HSE predicts that W on Ga's site with added H near the interface of amorphous Al2O3 on β-Ga2O3(-201) (0.3 Å into the β-Ga2O3 from interface 1) (remark: one site in one model; the passivant doesn't stay bonded at the defect; not checked against measurements) has a (+4/+3) trap energy level above the β-Ga2O3 valence band (ET − EV) of 2.68 eV and a (+3/+1) trap energy level above the β-Ga2O3 valence band (ET − EV) of 3.39 eV.